According to r2SCAN on HSE06 geometries, a N atom occupying an O lattice site next to a Si atom occupying a Hf lattice site in monoclinic HfO₂ in P2₁/c, monoclinic (charge +2, spin 1/2, on the O site with 3 Hf at a mean 2.08 Å, about C1 symmetry, nucleus: O with 1 N at 1.36 Å and 2 Hf at 2.07 to 2.18 Å, 1.36 Å from the atom with the most spin) has a quadrupole coupling eQVzz/h of ¹⁷O of -11.0 MHz and a net spin on the atom (in its Voronoi cell) of 0.169 electrons.

At the r2SCAN on HSE06 geometries level, a Si interstitial in alpha-quartz O₂Si (charge +3, spin 1/2, about C1 symmetry, nucleus: O with 2 Si at 1.58 to 1.67 Å, 1.58 Å from the atom with the most spin) (remark: this charge is never the stable one) shows a quadrupole coupling eQVzz/h of ¹⁷O of -4.95 MHz and a net spin on the atom (in its Voronoi cell) of 0.045 electrons.